First-principles data

Q: What does hybrid DFT (HSE06) give for substitutional P on the Sb site (P_Sb) in BaAuSbSe₃ (P2₁/m) (substituted fraction x = 1/4)?
A: The electronic DOS in a window of about ±0.4 eV centered on the Fermi energy is 0.084 states/eV per atom.

Q: What does SevenNet-0 (machine-learned potential) give for the (110) surface of Au2Ag8In (C2/m) (7.9 Å film)?
A: The E_surf is 0.85 J/m².

Task: estimate the DFT (PBEsol) result for ordered TaPd₉In₁.₅Ga₀.₅ (I4/mmm).
Answer: enthalpy of formation -0.51 eV atom⁻¹

Task: estimate the DFT (r2SCAN) result for substitutional Ga on the Al site (Ga_Al) in Zr₂Al₂Si₂C₅ (R3̄m) (doped with 12.5% gallium) (remark: doubtful: differences from other cells or methods may come from unequal k-meshes, smearings or other settings).
Answer: electronic DOS in a window of about ±0.4 eV centered on the Fermi energy 0.130 states/eV per atom